First-principles data

formula & space group & functional & remark & result \\
\hline
GeHf$_3$ & P4$_2$/n & RPBE & −2.94 eV on another face & E$_{ads}$ of CO (RPBE) -1.953 eV \\
InNTiZr (0001) & P$\bar{3}$m1 & r²SCAN & - & surface energy γ 1.92 J/m^2 \\
PbPt$_5$Si (111) & P4/mmm & r²SCAN & perhaps lowered by a distortion & surface energy γ 1.42 J/m^2 \\
Ba$_2$DyO$_{11}$V$_3$ & P2$_1$/c & r²SCAN & - & formation enthalpy -3.13 eV/atom \\